| formula | system | method | thickness excluding van der Waals radii [Å] | mean outward displacement of first-shell atoms from the defect site [Å] | maximum change in position of a host atom [Å] |
|---|---|---|---|---|---|
| Ge2PtS2Te2 | neutral Pt vacancy in a sheet, 35-atom cell | r2SCAN | 6.171 | -0.259 | 0.546 |